First-principles data

rhombohedral GeSb<sub>2</sub>SeTe<sub>3</sub> [R3m], sheet, 1 layer thick by rVV10 (remark: doubtful) -> ionization potential 5.88 eV
CdZnSeTe [R3m], (11-20) surface, 8.6 Å film by DFT-PBEsol -> ionization potential 5.47 eV
Nb2O5 [Pmmn], (010) surface, 12.9 Å film by DFT (r2SCAN) -> ionization potential 6.09 eV [measured: Nb2O5 (phase not stated): ionisation energy 7.79 eV]
α-quartz SiO2 [P3221], (0001) surface, 5.5 Å film by PBE+D4 -> ionization potential 8.25 eV [measured: SiO2 (amorphous): ionisation energy 9.4 eV]
strontium telluride (SrTe), (110) film, t ≈ 9 Å, outermost Sr atoms replaced with Pb by hybrid DFT (HSE06) -> ionization potential 5.36 eV
CdGeBr<sub>2</sub>Cl<sub>4</sub>, sheet by HSEsol -> ionization potential 8.29 eV
In2SeS, sheet, under -1.2% of biaxial strain in its plane by HSEsol (remark: doubtful) -> ionization potential 6.88 eV
orthorhombic LaSO (110) [Cmce], 5.4 Å thick film by DFT-PBE -> ionization potential 4.09 eV
indium monosulfide (InS), sheet by DFT-PBEsol -> ionization potential 5.77 eV
monoclinic BiSbTe<sub>3</sub> [C2/m], sheet, 1 layer thick by PBE+D3(BJ) -> ionization potential 5.10 eV
cubic hafnium ditelluride (HfTe<sub>2</sub>) [Fd-3m], (001) surface, 5.6 Å thick film by DFT (r2SCAN) -> ionization potential 5.30 eV
zinc blende indium(III) nitride (110), 5.3 Å thick film by DFT (LDA) -> ionization potential 5.50 eV